First-principles data

Calculations on Ta1 Ti4 Tl3 (Cmmm) with PET-OMat-S (machine-learned potential) yield a polycrystalline shear modulus in the Voigt-Reuss-Hill approximation of 39.20 GPa, a VRH-averaged elastic modulus E of 105.4 GPa, a max. Γ phonon freq. (computed cell) of 242.7 cm-1, a Hill-averaged Poisson ratio of 0.345, a vL (polycrystal) of 3.933 km s⁻¹ and a vt (polycrystal) of 1.914 km s⁻¹.
With r2SCANh, we obtain for a neutral Ga antisite on the In site (GaIn) (site 1 of 5) in Ga2 In5 P1 Sb6 (Cm) (supercell of 42 atoms) a calculated HOMO-LUMO gap of 0.179 eV.
With r2SCAN+rVV10, we obtain for a neutral Cr monovacancy (VCr) in Al2 Cr1 Cu1 (P4/mmm) (32-atom supercell, elemental reference states) an E_form of 0.20 eV.
Calculations on Zn substituting for Pt (ZnPt) in Ag1 Ga1 Pd1 Pt1 (P4mm) (Zn doping level: 10%) with HSE06 yield an average DOS within approximately ±0.4 eV of the Fermi level of 0.250 states/eV per atom.
Calculations on Ba1 Ce1 N2(112̄0) (P6₃/mmc) (film thickness 3.6 Å) with PBEsol (remark: doubtful: this method may have relaxed the cell to another structure than the given one) yield an ionization potential of 1.51 eV.
Calculations on an isolated sheet of C1 Nb1 Se2 Ta1 (P3m1) (1-layer slab) with r2SCAN+D3(BJ) (remark: doubtful) yield an average DOS within approximately ±0.2 eV of the Fermi level of 0.227 states/eV per atom.
With r2SCAN+D3(BJ)-ATM, we obtain for Nb2 Sc1 Si2(100) (P4/mbm) (film thickness 17.1 Å) a surface energy of 2.94 J/m^2.
With LDA, we obtain for ordered Mg₀.₂₅Hg₀.₇₅Se₀.₅Te₀.₅ (Cmm2) a calculated HOMO-LUMO gap of 0.016 eV.
With HSEsol, we obtain for a sheet of NbS2 (P-6m2) (1 layer) an average DOS within approximately ±0.2 eV of the Fermi level of 0.747 states/eV per atom.
Calculations on Pd1 Sr2(101) (I4/mcm) (film thickness 7.6 Å) with LDA (remark: doubtful: the cell's symmetry or starting geometry may have kept it from a lower structure) yield a surface energy of 0.75 J/m^2.
Calculations on Ag substituting for Pt (AgPt) in P1 Pd3 Pt1 (C2/m) (1 of 6 replaced) with r2SCAN+SOC yield an average DOS within approximately ±0.4 eV of the Fermi level of 0.414 states/eV per atom.
Calculations on the (001) surface of KLiCu2Cl4 (I222) (12.0 Å film) with PBEsol yield an ionization potential of 5.34 eV.